Compound & Symmetry & System & Functional & Remark & Result \\
\hline
InPS$_2$Se$_2$ & P1 & - & PET-MAD-S 1.6 (machine-learned potential) & without LO-TO splitting & highest zone-center phonon 519 cm-1 \\
ZnAg$_2$GeS$_3$Te & Cm & - & r²SCAN & - & volume 23.4 Å³/atom \\
Ga$_5$PAs$_3$Sb & R3m & - & GGA-PBEsol & - & lowest optical phonon at the zone centre (negative if imaginary) 37.84 cm⁻¹ \\
ZnIrLa & P$\bar{6}$m2 & +2.4% uniaxial strain parallel to [1$\bar{1}$00] & r²SCAN & - & density of states within about 0.2 eV of the Fermi level 0.466 states/eV per atom; mean Fermi velocity 4.304 10⁵ m/s; energy relative to the unstrained cell -0.394 meV/atom; uniaxial stress, positive in tension -0.674 GPa \\
Li$_4$PdY & F$\bar{4}$3m & - & r2SCAN+SOC & - & density of states within about 0.2 eV of the Fermi level 0.826 states/eV per atom \\
ZrVS$_3$Se & Cm & - & r2SCAN+D3(BJ)-ATM & - & density of states within about 0.2 eV of the Fermi level 0.269 states/eV per atom; spin polarisation near the Fermi level 86.35 %; largest spin moment on one atom 1.213 μB \\
PtCs$_2$F$_2$Br$_2$ & Pmm2 & - & GGA-PBEsol & - & static dielectric constant 6.4 \\
La$_3$CdO & Pm$\bar{3}$m & +1% uniaxial strain parallel to [110] & r²SCAN & - & density 6.857 g/cm³; mean distance to the nearest neighbour 2.752 Å; shortest distance from La to its first shell of neighbours 2.536 Å; longest distance from La to its first shell of neighbours 2.551 Å; mean transverse strain -0.259 % \\
Ta5Mo & P4/mmm & - & LDA & - & calculated band gap 0.00 eV \\
SnGa$_2$MgN$_4$ & I$\bar{4}$2m & - & GGA-PBEsol & - & elastic Debye temperature 532.5 K \\
Cd$_2$Mg$_2$STe$_3$ & Cm & pressure: 0.5 GPa & TM & - & calculated smallest direct gap 1.481 eV \\
Rb2TaNbO6 & Imm2 & - & GGA-PBEsol & - & lowest optical phonon at the zone centre (negative if imaginary) 31.63 cm⁻¹; mean electronic relative permittivity 5.436; long-wavelength refractive index (mean over directions) 2.332 \\